Relaxed structures from a DFT study of Nb on Si's site at the Si core of the Frank partial of vacancy type in SiC (P63mc)

They can include metastable forms and reference structures, such as a clean host or a free molecule. Learned potentials proposed many of the starting structures, and made any amorphous part.

The defect in the dipole's cell (C360NbSi359, charge +1), relaxed in r2SCAN:
720
Lattice="15.9459 -19.0004 0.0069 16.0182 19.0004 0.1043 0 0 12.3107" pbc="T T T"
C 15.936 -9.072 0.032
Si 19.473 -8.437 0.049
C 21.252 -8.998 0.051
C 14.196 -6.486 0.05
C 19.48 -6.548 0.071
Si 15.982 -5.929 0.069
Si 21.234 -5.871 0.074
C 16.031 -4.059 0.105
C 21.25 -4.003 0.094
C 10.71 -3.705 0.068
Si 17.793 -3.439 0.11
Si 12.55 -3.335 0.104
C 17.872 -1.565 0.15
C 8.99 2.863 0.12
Si 21.242 3.999 0.148
C 10.689 5.602 0.117
Si 7.119 5.744 0.067
C 16.011 5.929 0.123
C 21.274 5.856 0.105
Si 12.458 6.371 0.12
Si 17.769 6.572 0.115
C 7.127 7.652 0.065
C 12.468 8.249 0.097
C 17.769 8.463 0.091
Si 10.66 8.675 0.087
Si 15.992 9.075 0.091
C 10.663 10.558 0.066
C 12.693 -1.51 0.187
Si 10.982 -0.87 0.237
Si 16.131 -0.936 0.161
Si 21.339 -0.919 0.151
C 16.126 0.93 0.193
Si 14.389 1.549 0.208
Si 19.521 1.553 0.224
C 14.294 3.409 0.163
C 19.49 3.423 0.156
Si 10.735 3.743 0.155
Si 16.031 4.056 0.153
C 11.045 0.918 0.295
C 21.253 0.911 0.307
Si 9.225 1.024 0.399
Si 6.359 0.232 1.224
C 4.495 -0.356 1.346
C 25.266 0.452 1.331
C 7.999 -3.314 1.407
C 2.63 -2.902 1.446
Si 4.46 -2.304 1.419
Si 0.804 0.324 1.431
C 16.785 -16.753 1.471
C 18.618 -14.2 1.52
C 13.233 -14.035 1.5
Si 15.034 -13.485 1.514
Si 20.408 -13.519 1.548
C 15.042 -11.568 1.543
C 9.729 -11.086 1.52
Si 13.288 -10.816 1.537
C 7.945 -8.38 1.501
Si 11.515 -8.141 1.539
C 6.166 -5.67 1.476
Si 7.971 -5.219 1.462
Si 24.223 -1.113 1.534
Si 27.19 0.535 1.508
C 6.35 2.285 1.48
Si 2.669 2.879 1.47
C 20.401 -11.589 1.574
Si 18.609 -10.997 1.562
C 18.598 -9.097 1.581
C 13.266 -8.926 1.555
C 23.925 -8.75 1.6
Si 16.83 -8.456 1.578
Si 22.118 -8.309 1.596
C 16.844 -6.568 1.604
C 22.118 -6.44 1.609
C 11.52 -6.261 1.557
Si 18.609 -5.939 1.614
Si 13.34 -5.829 1.592
Si 23.865 -5.717 1.6
C 18.645 -4.065 1.642
C 13.399 -3.981 1.639
C 23.845 -3.894 1.596
Si 15.182 -3.418 1.65
Si 20.393 -3.408 1.642
Si 9.818 -3.009 1.61
Si 25.498 -2.983 1.593
C 29.125 -2.961 1.582
C 30.912 -0.311 1.55
C 27.364 2.527 1.56
Si 29.191 3.032 1.579
Si 8.04 3.306 1.633
Si 23.872 3.815 1.576
C 8.029 5.216 1.619
C 23.931 5.657 1.588
Si 25.75 6.023 1.608
Si 9.777 6.093 1.647
Si 20.412 6.514 1.642
C 9.797 7.978 1.629
Si 7.982 8.37 1.606
C 15.124 8.42 1.635
C 20.417 8.394 1.621
Si 23.992 8.734 1.608
Si 13.329 8.935 1.632
Si 18.655 9.079 1.625
C 13.32 10.835 1.609
C 18.643 10.977 1.606
Si 11.511 11.289 1.603
Si 22.202 11.421 1.602
Si 16.86 11.63 1.605
C 11.498 13.207 1.59
C 16.843 13.553 1.585
Si 13.225 14.066 1.588
Si 18.641 14.173 1.577
Si 14.984 16.744 1.562
C 15.278 -1.554 1.698
C 20.485 -1.547 1.685
Si 13.55 -0.915 1.724
Si 18.725 -0.939 1.695
Si 16.954 1.562 1.734
C 11.68 3.32 1.706
C 16.895 3.438 1.696
C 22.091 3.362 1.685
Si 13.41 3.988 1.697
Si 18.637 4.058 1.69
C 13.372 5.839 1.663
C 18.64 5.933 1.657
Si 15.125 6.534 1.658
C 9.951 -1.178 1.805
C 13.57 0.926 1.757
C 18.691 0.927 1.754
Si 11.829 1.506 1.809
Si 22.161 1.516 1.869
C 8.766 -0.068 2.047
C 7.284 -0.558 2.612
Si 24.478 1.275 2.822
Si 7.182 -2.507 2.901
Si 3.572 0.306 2.919
C 14.041 -16.691 3.006
Si 15.877 -16.095 3.015
C 15.913 -14.172 3.048
Si 12.381 -13.292 3.045
Si 8.847 -7.842 3.04
C 8.833 -5.945 3.018
Si 5.315 -4.944 3.008
C 5.347 -3.001 2.968
C 1.724 -0.325 2.959
C 3.588 2.237 3
Si 5.407 2.908 3.027
Si 17.715 -13.555 3.063
C 17.717 -11.637 3.094
C 12.383 -11.38 3.07
Si 15.943 -10.968 3.088
Si 21.265 -10.887 3.122
Si 10.637 -10.559 3.061
C 15.936 -9.073 3.109
C 21.252 -8.998 3.129
C 10.601 -8.671 3.071
Si 14.179 -8.363 3.101
Si 19.473 -8.436 3.126
Si 24.799 -8.047 3.14
C 14.196 -6.486 3.128
C 19.481 -6.548 3.149
C 24.801 -6.174 3.137
Si 15.982 -5.929 3.146
Si 10.662 -5.567 3.095
Si 26.522 -5.278 3.135
C 10.71 -3.705 3.145
Si 22.99 -3.322 3.135
C 26.494 -3.343 3.128
Si 28.162 -2.35 3.105
C 23.155 -1.423 3.106
C 28.068 -0.27 3.051
Si 29.972 0.358 3.079
C 24.694 3.093 3.087
Si 26.539 3.334 3.114
C 5.383 4.87 3.08
C 26.599 5.252 3.136
Si 7.118 5.744 3.145
Si 23.07 6.339 3.138
C 7.127 7.652 3.143
C 23.076 8.211 3.145
C 10.663 10.558 3.144
C 21.305 10.851 3.143
C 15.976 10.978 3.148
Si 14.177 11.542 3.145
Si 19.539 11.588 3.141
C 14.152 13.483 3.128
C 19.53 13.508 3.12
Si 15.933 14.181 3.121
C 15.908 16.113 3.102
Si 17.734 16.749 3.088
Si 21.235 -5.87 3.152
C 16.031 -4.059 3.183
C 21.253 -4.002 3.171
Si 17.793 -3.439 3.188
Si 12.55 -3.335 3.182
C 17.871 -1.566 3.228
Si 16.131 -0.936 3.239
Si 21.356 -0.916 3.226
C 8.99 2.863 3.198
C 14.294 3.409 3.241
C 19.492 3.423 3.232
Si 10.735 3.743 3.233
Si 21.244 3.995 3.221
Si 16.03 4.056 3.231
C 10.689 5.602 3.195
C 16.01 5.929 3.201
C 21.274 5.855 3.182
Si 12.458 6.37 3.197
Si 17.769 6.572 3.192
C 12.468 8.249 3.175
C 17.769 8.463 3.168
Si 10.66 8.675 3.165
Si 21.32 8.962 3.155
Si 15.992 9.075 3.169
C 12.693 -1.51 3.265
Si 10.982 -0.87 3.314
C 16.124 0.929 3.272
Si 14.388 1.549 3.287
Si 19.538 1.552 3.298
C 11.045 0.918 3.373
C 21.28 0.916 3.375
Si 9.225 1.024 3.477
Si 6.359 0.232 4.302
C 4.496 -0.356 4.424
C 25.257 0.459 4.409
C 16.782 -16.753 4.548
Si 7.971 -5.219 4.54
C 7.999 -3.314 4.484
C 2.631 -2.902 4.524
Si 4.461 -2.305 4.497
Si 0.794 0.324 4.505
Si 2.667 2.878 4.547
C 18.617 -14.201 4.598
C 13.231 -14.036 4.578
Si 15.032 -13.486 4.591
Si 20.408 -13.519 4.626
C 15.041 -11.569 4.62
C 9.73 -11.092 4.595
Si 18.608 -10.997 4.639
Si 13.286 -10.818 4.614
C 13.266 -8.928 4.632
C 7.946 -8.381 4.578
Si 11.515 -8.141 4.616
C 11.521 -6.261 4.634
C 6.166 -5.671 4.554
C 29.113 -2.939 4.648
Si 24.227 -1.11 4.611
C 30.894 -0.308 4.62
Si 27.182 0.538 4.556
C 6.35 2.285 4.558
C 27.363 2.524 4.64
Si 23.871 3.808 4.649
Si 14.976 16.751 4.635
C 20.401 -11.59 4.652
C 18.598 -9.097 4.659
C 23.925 -8.751 4.678
Si 16.83 -8.457 4.655
Si 22.118 -8.31 4.673
C 16.845 -6.568 4.681
C 22.118 -6.44 4.687
Si 18.61 -5.938 4.691
Si 13.34 -5.829 4.669
Si 23.866 -5.718 4.677
C 18.647 -4.065 4.72
C 13.399 -3.981 4.716
C 23.845 -3.895 4.673
Si 15.182 -3.418 4.727
Si 20.395 -3.407 4.718
Si 9.818 -3.009 4.688
Si 25.498 -2.982 4.669
Si 29.188 3.031 4.653
Si 8.04 3.306 4.711
C 8.029 5.216 4.696
C 23.93 5.652 4.663
C 13.372 5.839 4.741
C 18.64 5.932 4.734
Si 25.751 6.012 4.678
Si 9.777 6.093 4.725
Si 15.125 6.534 4.736
Si 20.411 6.514 4.718
C 9.797 7.977 4.707
Si 7.982 8.37 4.683
C 15.124 8.42 4.712
C 20.417 8.395 4.698
Si 23.993 8.732 4.685
Si 13.329 8.934 4.709
Si 18.655 9.079 4.702
C 13.32 10.834 4.686
C 18.643 10.977 4.684
Si 11.512 11.29 4.68
Si 22.203 11.421 4.679
Si 16.86 11.63 4.682
C 11.498 13.208 4.667
C 16.844 13.553 4.662
Si 13.22 14.076 4.66
Si 18.642 14.173 4.655
C 15.277 -1.554 4.776
C 20.49 -1.544 4.758
Si 13.55 -0.915 4.802
Si 18.729 -0.938 4.77
C 13.57 0.926 4.836
C 18.697 0.927 4.826
Si 16.958 1.562 4.809
C 11.68 3.32 4.784
C 16.895 3.438 4.773
C 22.088 3.363 4.764
Si 13.41 3.988 4.775
Si 18.638 4.057 4.766
C 9.951 -1.178 4.882
Si 11.829 1.506 4.887
Si 22.161 1.519 4.952
C 8.766 -0.068 5.125
C 7.284 -0.558 5.69
Si 24.465 1.28 5.884
C 5.347 -3.001 6.046
Si 7.182 -2.507 5.979
C 1.721 -0.325 6.033
Si 3.571 0.306 5.995
C 14.038 -16.691 6.084
Si 15.876 -16.095 6.092
C 15.912 -14.172 6.125
Si 17.714 -13.555 6.14
Si 12.381 -13.292 6.121
C 12.382 -11.381 6.148
Si 10.637 -10.56 6.136
C 10.601 -8.671 6.148
Si 8.847 -7.842 6.117
C 8.834 -5.945 6.096
Si 5.315 -4.945 6.085
C 28.058 -0.268 6.117
C 3.587 2.237 6.077
Si 5.407 2.908 6.105
C 17.717 -11.637 6.171
Si 15.943 -10.968 6.165
Si 21.265 -10.888 6.199
C 15.936 -9.074 6.186
C 21.252 -8.999 6.207
Si 14.179 -8.363 6.178
Si 19.473 -8.437 6.204
Si 24.799 -8.048 6.217
C 14.196 -6.487 6.205
C 19.481 -6.548 6.227
C 24.801 -6.176 6.214
Si 15.982 -5.929 6.223
Si 21.235 -5.87 6.229
Si 10.662 -5.567 6.173
Si 26.522 -5.278 6.212
C 21.252 -4.002 6.248
C 10.71 -3.705 6.223
Si 22.989 -3.324 6.209
C 26.494 -3.344 6.206
Si 28.158 -2.348 6.179
C 23.152 -1.425 6.181
Si 29.964 0.359 6.152
C 24.692 3.096 6.164
Si 26.536 3.335 6.183
C 5.383 4.87 6.158
C 26.598 5.253 6.213
Si 7.118 5.744 6.222
Si 23.069 6.34 6.212
C 7.127 7.652 6.22
C 23.075 8.211 6.221
C 17.769 8.463 6.246
Si 10.66 8.675 6.243
Si 21.32 8.962 6.232
Si 15.992 9.074 6.246
C 10.664 10.557 6.221
C 21.304 10.851 6.221
C 15.976 10.978 6.225
Si 14.177 11.542 6.22
Si 19.539 11.588 6.219
C 14.151 13.484 6.199
C 19.53 13.508 6.198
Si 15.932 14.182 6.196
C 15.906 16.114 6.175
Si 17.732 16.749 6.163
C 16.031 -4.059 6.26
Si 17.793 -3.439 6.265
Si 12.55 -3.335 6.259
C 17.873 -1.565 6.304
C 12.692 -1.51 6.343
Si 16.132 -0.936 6.316
Si 21.355 -0.917 6.302
C 16.128 0.93 6.349
C 8.99 2.863 6.276
C 14.295 3.409 6.319
C 19.49 3.423 6.309
Si 10.735 3.743 6.31
Si 21.24 4 6.295
Si 16.032 4.056 6.308
C 10.689 5.602 6.272
C 16.011 5.928 6.279
C 21.273 5.858 6.258
Si 12.458 6.37 6.275
Si 17.769 6.571 6.27
C 12.468 8.249 6.253
Si 10.981 -0.87 6.392
Si 14.391 1.549 6.364
Si 19.535 1.553 6.374
C 11.044 0.918 6.451
C 21.274 0.915 6.453
Si 9.225 1.024 6.555
Si 6.359 0.232 7.379
C 4.494 -0.356 7.501
C 25.24 0.458 7.48
C 16.783 -16.753 7.625
C 6.166 -5.67 7.632
Si 7.971 -5.219 7.617
C 7.999 -3.314 7.562
C 2.629 -2.902 7.6
Si 4.46 -2.305 7.574
Si 0.799 0.325 7.58
Si 27.16 0.545 7.606
C 6.35 2.285 7.635
Si 2.668 2.879 7.624
C 18.618 -14.201 7.675
C 13.23 -14.036 7.657
Si 15.032 -13.485 7.668
Si 20.408 -13.519 7.703
C 15.041 -11.569 7.698
C 20.401 -11.589 7.729
C 9.729 -11.087 7.671
Si 18.609 -10.997 7.717
Si 13.287 -10.817 7.691
C 18.598 -9.097 7.736
C 13.266 -8.927 7.71
Si 16.83 -8.456 7.732
C 7.945 -8.38 7.656
Si 11.515 -8.141 7.693
C 11.52 -6.261 7.712
Si 13.34 -5.829 7.747
C 23.846 -3.9 7.748
Si 25.496 -2.985 7.745
C 29.119 -2.956 7.715
Si 24.219 -1.117 7.686
C 30.896 -0.309 7.693
C 27.357 2.527 7.719
Si 29.187 3.032 7.729
Si 23.865 3.817 7.719
C 23.929 5.658 7.738
Si 25.748 6.022 7.749
C 11.497 13.207 7.744
C 16.843 13.553 7.739
Si 13.223 14.066 7.733
Si 18.641 14.173 7.732
Si 14.979 16.745 7.71
C 23.925 -8.751 7.756
Si 22.118 -8.31 7.75
C 16.844 -6.568 7.759
C 22.118 -6.441 7.765
Si 18.609 -5.939 7.769
Si 23.866 -5.721 7.752
C 18.645 -4.065 7.797
C 13.399 -3.981 7.794
Si 15.182 -3.418 7.805
Si 20.393 -3.408 7.795
Si 9.818 -3.009 7.765
C 20.486 -1.545 7.834
Si 18.727 -0.938 7.847
Si 8.04 3.306 7.788
C 22.083 3.371 7.838
Si 18.639 4.057 7.844
C 8.029 5.216 7.774
C 13.372 5.839 7.819
C 18.641 5.932 7.813
Si 9.777 6.093 7.803
Si 15.125 6.534 7.814
Si 20.412 6.514 7.796
C 9.797 7.977 7.784
Si 7.982 8.37 7.761
C 15.124 8.42 7.79
C 20.418 8.395 7.776
Si 23.992 8.734 7.762
Si 13.329 8.935 7.787
Si 18.655 9.079 7.78
C 13.32 10.835 7.763
C 18.643 10.977 7.762
Si 11.511 11.289 7.757
Si 22.202 11.421 7.757
Si 16.86 11.63 7.759
C 15.278 -1.554 7.853
Si 13.55 -0.915 7.88
C 13.57 0.926 7.912
C 18.7 0.928 7.907
Si 16.959 1.562 7.888
C 11.681 3.32 7.861
C 16.896 3.438 7.851
Si 13.411 3.988 7.852
C 9.951 -1.178 7.96
Si 11.83 1.505 7.964
Si 22.144 1.529 8.021
C 8.766 -0.068 8.203
C 7.283 -0.558 8.768
Si 24.417 1.301 8.915
C 5.347 -3.001 9.123
Si 7.182 -2.507 9.056
C 1.722 -0.325 9.11
C 28.086 -0.336 9.149
Si 3.572 0.306 9.073
C 14.039 -16.689 9.163
Si 15.882 -16.093 9.169
C 15.914 -14.171 9.203
Si 17.716 -13.554 9.217
Si 12.383 -13.285 9.198
C 17.718 -11.637 9.248
C 12.384 -11.377 9.226
Si 15.945 -10.966 9.242
Si 10.637 -10.559 9.214
C 10.601 -8.671 9.226
Si 8.847 -7.842 9.195
C 8.833 -5.945 9.174
Si 5.314 -4.945 9.163
Si 28.176 -2.395 9.249
C 23.134 -1.446 9.247
Si 29.996 0.36 9.233
C 3.587 2.237 9.155
Si 5.407 2.908 9.182
C 24.687 3.103 9.234
Si 26.521 3.371 9.244
C 5.383 4.87 9.235
Si 17.733 16.749 9.24
Si 21.265 -10.887 9.277
C 15.936 -9.072 9.263
C 21.252 -8.998 9.285
Si 14.179 -8.362 9.256
Si 19.473 -8.437 9.281
Si 24.798 -8.048 9.296
C 14.196 -6.486 9.283
C 19.48 -6.549 9.304
C 24.8 -6.174 9.293
Si 15.982 -5.929 9.301
Si 21.233 -5.873 9.306
Si 10.662 -5.567 9.25
Si 26.521 -5.283 9.29
C 16.031 -4.059 9.338
C 21.249 -4.007 9.325
C 10.71 -3.705 9.301
Si 17.793 -3.439 9.342
Si 12.55 -3.335 9.337
Si 22.983 -3.335 9.281
C 26.495 -3.345 9.283
C 26.596 5.273 9.284
C 10.689 5.602 9.35
Si 7.118 5.744 9.3
C 21.275 5.857 9.338
Si 23.071 6.34 9.291
Si 17.769 6.572 9.348
C 7.127 7.652 9.298
C 12.468 8.249 9.33
C 23.076 8.212 9.3
C 17.769 8.463 9.324
Si 10.66 8.675 9.32
Si 21.32 8.962 9.31
Si 15.992 9.074 9.324
C 10.663 10.558 9.299
C 21.304 10.851 9.298
C 15.976 10.978 9.303
Si 14.177 11.542 9.298
Si 19.539 11.588 9.297
C 14.151 13.484 9.278
C 19.53 13.508 9.275
Si 15.933 14.181 9.274
C 15.906 16.113 9.252
C 17.872 -1.565 9.381
C 12.693 -1.51 9.42
Si 16.131 -0.936 9.393
Si 21.347 -0.921 9.378
C 16.126 0.929 9.425
Si 14.389 1.549 9.441
C 8.99 2.863 9.353
C 14.295 3.409 9.396
C 19.492 3.423 9.389
Si 10.735 3.743 9.388
Si 21.242 4 9.375
Si 16.031 4.056 9.386
C 16.011 5.929 9.356
Si 12.458 6.371 9.353
Si 10.982 -0.87 9.47
C 11.045 0.918 9.528
C 21.288 0.915 9.539
Si 19.538 1.553 9.457
Si 9.225 1.024 9.632
Si 6.359 0.232 10.456
C 25.057 0.474 10.522
C 7.999 -3.314 10.639
C 4.495 -0.356 10.578
C 16.784 -16.753 10.703
C 13.241 -14.02 10.734
Si 15.04 -13.477 10.746
C 7.945 -8.38 10.734
C 6.166 -5.67 10.709
Si 7.971 -5.219 10.695
C 2.63 -2.902 10.678
Si 4.46 -2.305 10.651
Si 0.804 0.324 10.66
Nb 27.123 0.542 10.744
C 6.35 2.285 10.713
Si 2.67 2.879 10.703
C 18.618 -14.2 10.753
Si 20.408 -13.519 10.781
C 15.045 -11.564 10.776
C 20.401 -11.589 10.807
C 9.729 -11.088 10.751
Si 18.609 -10.997 10.795
Si 13.289 -10.814 10.769
C 18.598 -9.097 10.814
C 13.267 -8.926 10.787
C 23.925 -8.751 10.834
Si 16.83 -8.456 10.81
Si 22.119 -8.309 10.829
Si 11.515 -8.141 10.771
C 16.844 -6.568 10.837
C 22.119 -6.438 10.843
C 11.52 -6.261 10.789
Si 18.609 -5.939 10.846
Si 13.34 -5.829 10.825
Si 23.866 -5.715 10.833
C 23.845 -3.887 10.829
Si 9.818 -3.009 10.843
Si 25.503 -2.977 10.826
C 29.12 -2.953 10.804
Si 24.159 -1.135 10.765
C 30.903 -0.313 10.774
C 27.357 2.642 10.8
Si 29.209 3.054 10.812
Si 23.873 3.812 10.803
C 23.93 5.654 10.819
Si 25.749 6.022 10.835
Si 7.982 8.37 10.839
Si 23.992 8.734 10.841
C 13.32 10.835 10.842
C 18.643 10.977 10.839
Si 11.512 11.288 10.835
Si 22.202 11.421 10.835
Si 16.86 11.63 10.837
C 11.498 13.206 10.822
C 16.843 13.553 10.817
Si 13.224 14.065 10.816
Si 18.641 14.173 10.81
Si 14.983 16.743 10.79
C 18.645 -4.065 10.875
C 13.399 -3.981 10.871
Si 15.182 -3.418 10.883
Si 20.392 -3.409 10.873
C 15.278 -1.554 10.931
C 20.485 -1.546 10.913
Si 18.725 -0.939 10.925
Si 8.04 3.306 10.866
C 11.68 3.32 10.939
C 16.895 3.438 10.928
C 22.089 3.365 10.921
Si 13.41 3.988 10.93
Si 18.638 4.058 10.923
C 8.029 5.216 10.852
C 13.372 5.839 10.896
C 18.641 5.933 10.89
Si 9.777 6.093 10.88
Si 15.125 6.534 10.891
Si 20.412 6.514 10.875
C 9.797 7.978 10.862
C 15.124 8.42 10.868
C 20.418 8.395 10.854
Si 13.33 8.935 10.865
Si 18.655 9.079 10.858
C 9.951 -1.178 11.038
Si 13.55 -0.915 10.957
C 13.57 0.926 10.99
C 18.693 0.927 10.982
Si 11.829 1.506 11.042
Si 16.955 1.562 10.963
Si 22.127 1.531 11.132
C 8.766 -0.068 11.28
C 7.283 -0.557 11.845
Si 7.182 -2.507 12.134
Si 24.424 1.301 12.11
C 14.04 -16.695 12.239
Si 15.881 -16.095 12.249
Si 5.314 -4.944 12.241
C 5.347 -3.001 12.201
C 1.723 -0.325 12.19
Si 3.573 0.306 12.151
C 3.588 2.237 12.233
C 15.914 -14.171 12.281
Si 17.716 -13.555 12.296
Si 12.386 -13.281 12.281
C 17.718 -11.637 12.327
C 12.385 -11.374 12.303
Si 15.945 -10.966 12.321
Si 10.637 -10.559 12.294
C 10.601 -8.671 12.304
Si 14.179 -8.362 12.334
Si 8.847 -7.842 12.273
C 8.833 -5.945 12.251
Si 10.662 -5.567 12.328
C 23.136 -1.425 12.346
Si 30.002 0.346 12.322
Si 5.407 2.908 12.26
C 24.7 3.11 12.321
C 5.384 4.87 12.313
C 15.907 16.113 12.332
Si 17.734 16.749 12.319
Si 21.265 -10.887 12.355
Si 24.798 -8.047 12.374
C 24.801 -6.173 12.371
Si 26.522 -5.281 12.368
Si 22.984 -3.326 12.371
C 26.498 -3.344 12.362
Si 28.183 -2.391 12.357
C 28.129 -0.354 12.35
Si 26.533 3.378 12.365
C 26.6 5.278 12.378
Si 23.071 6.339 12.371
C 23.076 8.211 12.378
Si 21.32 8.962 12.388
C 21.304 10.851 12.376
C 15.976 10.978 12.381
Si 14.177 11.542 12.377
Si 19.539 11.588 12.374
C 14.152 13.483 12.359
C 19.529 13.508 12.353
Si 15.933 14.18 12.353
